Simulation summary

| formula | symmetry | system | theory | remark | cleavage energy [J/m2] |
|---|---|---|---|---|---|
| LaGeI | P-3m1, No. 164 | nanosheet, 2L | r2SCAN+D3(BJ)-ATM+SOC | doubtful | 0.15 |